Relaxed structures from a DFT study of the etch step (*Si)SiH2F + H(g) → *Si• + SiH3F(g) (H• breaking the last Si-Si back bond) on Si(111), with one H on each top Si atom

They can include metastable forms, forms that only their symmetry keeps from distorting, and reference structures, such as a clean host or a free molecule. Many lattices were held, and may come from another functional. Learned potentials proposed many of the starting structures, and made any amorphous part.

A slab (1 F, 20 H and 55 Si atoms, net moment 1 μB), relaxed in r2SCAN+rVV10 with the first 27 atoms held:
76
Lattice="11.531 0 0 -5.7655 9.9861 0 0 0 27.5" pbc="T T F"
H 1.922 1.11 6
H 5.765 1.11 6
H 9.609 1.11 6
H 0 4.438 6
H 3.844 4.438 6
H 7.687 4.438 6
H -1.922 7.767 6
H 1.922 7.767 6
H 5.766 7.767 6
Si 1.922 1.11 7.496
Si 5.765 1.11 7.496
Si 9.609 1.11 7.496
Si 0 4.438 7.496
Si 3.844 4.438 7.496
Si 7.687 4.438 7.496
Si -1.922 7.767 7.496
Si 1.922 7.767 7.496
Si 5.766 7.767 7.496
Si 0 0 8.28
Si 3.844 0 8.28
Si 7.687 0 8.28
Si -1.922 3.329 8.28
Si 1.922 3.329 8.28
Si 5.766 3.329 8.28
Si -3.844 6.657 8.28
Si 0 6.657 8.28
Si 3.844 6.657 8.28
Si 0 -0.001 10.627
Si 7.688 0.001 10.629
Si 1.922 3.327 10.628
Si 5.767 3.328 10.628
Si 9.608 3.327 10.628
Si -3.842 6.657 10.626
Si 0.001 6.657 10.627
Si 3.845 6.657 10.629
Si -1.92 9.984 10.626
Si 0 2.218 11.413
Si 3.845 2.216 11.41
Si 7.687 2.219 11.419
Si -1.921 5.547 11.409
Si 1.923 5.547 11.412
Si 5.769 5.548 11.412
Si -3.843 8.876 11.41
Si 0.002 8.876 11.412
Si 3.844 8.876 11.414
Si -0.001 2.218 13.763
Si 3.845 2.215 13.76
Si 7.686 2.22 13.771
Si -1.924 5.549 13.756
Si 1.919 5.549 13.762
Si 5.77 5.548 13.762
Si -3.841 8.876 13.758
Si 0 8.878 13.762
Si 3.844 8.877 13.764
Si 1.922 1.108 14.521
Si 5.766 1.107 14.533
Si 9.609 1.109 14.528
Si -0.004 4.438 14.52
Si 3.844 4.437 14.518
Si 7.692 4.44 14.531
Si -1.92 7.766 14.521
Si 1.922 7.768 14.526
Si 5.768 7.769 14.522
H 1.921 1.101 16.016
H 5.759 1.096 16.026
H 9.611 1.109 16.023
H -0.014 4.442 16.015
H 7.705 4.452 16.023
H -1.922 7.764 16.016
H 1.921 7.766 16.022
H 5.776 7.777 16.017
Si 3.874 4.407 16.856
F 5.209 3.642 17.325
H 2.713 3.669 17.414
H 3.911 5.774 17.43
H 3.811 4.462 20.017

A slab (1 F, 20 H and 55 Si atoms, net moment 1 μB), relaxed in r2SCAN+rVV10 with the first 27 atoms held:
76
Lattice="11.531 0 0 -5.7655 9.9861 0 0 0 27.5" pbc="T T F"
H 1.922 1.11 6
H 5.765 1.11 6
H 9.609 1.11 6
H 0 4.438 6
H 3.844 4.438 6
H 7.687 4.438 6
H -1.922 7.767 6
H 1.922 7.767 6
H 5.766 7.767 6
Si 1.922 1.11 7.496
Si 5.765 1.11 7.496
Si 9.609 1.11 7.496
Si 0 4.438 7.496
Si 3.844 4.438 7.496
Si 7.687 4.438 7.496
Si -1.922 7.767 7.496
Si 1.922 7.767 7.496
Si 5.766 7.767 7.496
Si 0 0 8.28
Si 3.844 0 8.28
Si 7.687 0 8.28
Si -1.922 3.329 8.28
Si 1.922 3.329 8.28
Si 5.766 3.329 8.28
Si -3.844 6.657 8.28
Si 0 6.657 8.28
Si 3.844 6.657 8.28
Si 0 0 10.627
Si 7.687 0.001 10.628
Si 1.923 3.328 10.63
Si 5.765 3.329 10.632
Si 9.608 3.328 10.629
Si -3.841 6.659 10.625
Si -0.004 6.66 10.624
Si 3.844 6.657 10.63
Si -1.922 9.984 10.625
Si 0 2.219 11.412
Si 3.844 2.215 11.414
Si 7.688 2.219 11.418
Si -1.922 5.547 11.41
Si 5.77 5.55 11.413
Si 1.918 5.55 11.406
Si -3.843 8.876 11.41
Si 0 8.877 11.41
Si 3.844 8.877 11.412
Si -0.001 2.218 13.762
Si 3.846 2.206 13.771
Si 7.687 2.219 13.771
Si -1.924 5.548 13.758
Si 1.912 5.553 13.76
Si 5.777 5.552 13.769
Si -3.842 8.875 13.759
Si -0.001 8.878 13.758
Si 3.844 8.877 13.762
Si 3.843 4.438 14.42
Si 1.918 1.106 14.524
Si 5.771 1.104 14.534
Si 9.611 1.108 14.526
Si -0.004 4.437 14.52
Si 7.693 4.436 14.533
Si -1.92 7.766 14.521
Si 1.921 7.771 14.521
Si 5.766 7.771 14.523
H 1.918 1.097 16.02
H 5.767 1.088 16.027
H 9.621 1.102 16.022
H -0.005 4.444 16.016
H 7.703 4.448 16.026
H -1.92 7.766 16.018
H 1.916 7.767 16.016
H 5.773 7.773 16.018
F 5.154 3.634 17.426
H 2.645 3.689 17.452
H 3.875 5.79 17.523
Si 3.844 4.381 17.971
H 3.885 4.306 19.448

A slab (1 F, 20 H and 55 Si atoms, net moment 1 μB), relaxed in r2SCAN+rVV10 with the first 27 atoms held:
76
Lattice="11.531 0 0 -5.7655 9.9861 0 0 0 27.5" pbc="T T F"
H 1.922 1.11 6
H 5.765 1.11 6
H 9.609 1.11 6
H 0 4.438 6
H 3.844 4.438 6
H 7.687 4.438 6
H -1.922 7.767 6
H 1.922 7.767 6
H 5.766 7.767 6
Si 1.922 1.11 7.496
Si 5.765 1.11 7.496
Si 9.609 1.11 7.496
Si 0 4.438 7.496
Si 3.844 4.438 7.496
Si 7.687 4.438 7.496
Si -1.922 7.767 7.496
Si 1.922 7.767 7.496
Si 5.766 7.767 7.496
Si 0 0 8.28
Si 3.844 0 8.28
Si 7.687 0 8.28
Si -1.922 3.329 8.28
Si 1.922 3.329 8.28
Si 5.766 3.329 8.28
Si -3.844 6.657 8.28
Si 0 6.657 8.28
Si 3.844 6.657 8.28
Si 0.001 -0.001 10.627
Si 3.845 -0.001 10.626
Si 7.688 0.001 10.629
Si -1.922 3.328 10.628
Si 1.923 3.327 10.628
Si 5.767 3.329 10.629
Si -3.842 6.658 10.627
Si 0 6.658 10.627
Si 3.845 6.658 10.628
Si 0.001 2.219 11.412
Si 3.845 2.217 11.411
Si 7.688 2.219 11.419
Si -1.921 5.546 11.412
Si 1.922 5.548 11.41
Si 5.769 5.548 11.412
Si -3.842 8.877 11.411
Si 0.002 8.876 11.412
Si 3.845 8.877 11.413
Si 0.001 2.218 13.763
Si 3.846 2.215 13.761
Si 7.686 2.22 13.771
Si -1.923 5.548 13.76
Si 1.919 5.55 13.76
Si 5.771 5.55 13.762
Si -3.841 8.875 13.761
Si 0 8.879 13.761
Si 3.845 8.877 13.764
Si 1.923 1.108 14.524
Si 5.766 1.107 14.533
Si 9.611 1.109 14.526
Si -0.002 4.437 14.523
Si 3.845 4.438 14.516
Si 7.69 4.439 14.533
Si -1.919 7.766 14.524
Si 1.921 7.769 14.524
Si 5.768 7.769 14.524
H 1.92 1.101 16.019
H 5.761 1.096 16.026
H 9.62 1.107 16.021
H -0.007 4.439 16.018
H 7.698 4.448 16.027
H -1.919 7.766 16.019
H 1.918 7.769 16.02
H 5.774 7.775 16.019
Si 3.835 4.43 16.852
H 2.67 3.685 17.388
F 5.164 3.687 17.37
H 3.846 5.805 17.412
H 1.662 8.28 20.503

A slab (1 F, 20 H and 55 Si atoms, net moment 1 μB), relaxed in r2SCAN+rVV10 with the first 27 atoms held:
76
Lattice="11.531 0 0 -5.7655 9.9861 0 0 0 27.5" pbc="T T F"
H 1.922 1.11 6
H 5.765 1.11 6
H 9.609 1.11 6
H 0 4.438 6
H 3.844 4.438 6
H 7.687 4.438 6
H -1.922 7.767 6
H 1.922 7.767 6
H 5.766 7.767 6
Si 1.922 1.11 7.496
Si 5.765 1.11 7.496
Si 9.609 1.11 7.496
Si 0 4.438 7.496
Si 3.844 4.438 7.496
Si 7.687 4.438 7.496
Si -1.922 7.767 7.496
Si 1.922 7.767 7.496
Si 5.766 7.767 7.496
Si 0 0 8.28
Si 3.844 0 8.28
Si 7.687 0 8.28
Si -1.922 3.329 8.28
Si 1.922 3.329 8.28
Si 5.766 3.329 8.28
Si -3.844 6.657 8.28
Si 0 6.657 8.28
Si 3.844 6.657 8.28
Si 0 0.001 10.627
Si 3.845 0.001 10.627
Si 7.687 0.001 10.628
Si 1.922 3.328 10.629
Si 5.766 3.329 10.629
Si 9.608 3.328 10.629
Si -3.842 6.658 10.627
Si -0.001 6.657 10.627
Si 3.844 6.658 10.628
Si 0 2.219 11.414
Si 3.845 2.218 11.414
Si 7.687 2.219 11.418
Si -1.922 5.547 11.413
Si 1.922 5.548 11.41
Si 5.768 5.549 11.409
Si -3.842 8.878 11.412
Si 0.002 8.876 11.412
Si 3.844 8.877 11.413
Si -0.001 2.219 13.764
Si 3.845 2.219 13.765
Si 7.684 2.22 13.77
Si -1.925 5.548 13.762
Si 1.917 5.55 13.759
Si 5.77 5.552 13.758
Si -3.84 8.878 13.762
Si -0.002 8.88 13.76
Si 3.844 8.879 13.764
Si 1.922 1.111 14.525
Si 5.766 1.107 14.535
Si 9.608 1.111 14.527
Si -0.003 4.438 14.526
Si 3.845 4.444 14.519
Si 7.686 4.439 14.531
Si -1.919 7.766 14.525
Si 1.921 7.769 14.522
Si 5.768 7.771 14.523
H 1.921 1.107 16.02
H 5.765 1.093 16.027
H 9.612 1.109 16.023
H -0.006 4.441 16.021
H 7.685 4.448 16.025
H -1.917 7.768 16.02
H 1.919 7.766 16.018
H 5.771 7.772 16.018
Si 3.834 4.476 16.857
F 4.954 3.456 17.396
H 2.526 4.043 17.407
H 4.163 5.822 17.389
H 1.828 7.795 20.156
